Calculated properties

Task: estimate the r2SCAN result for La<sub>2</sub>CuTe (R-3m).
Answer: density 6.19 g/cm3, energy relative to competing phases 127 meV/atom, crystal binding energy relative to isolated atoms 4.38 eV per atom and DOS(E<sub>F</sub>) 1.00 per eV per atom